DFT results

Q: What does r2SCAN give for Sr₂CaAu₄Ga₃ in P4̄m2 (remark: metallic, and in good metals electrons carry most of the heat)?
A: The average speed of sound is 1.59 km/s, the Debye temperature (ΘD) is 166 K and the minimum lattice thermal conductivity κ_min is 0.41 W m⁻¹ K⁻¹.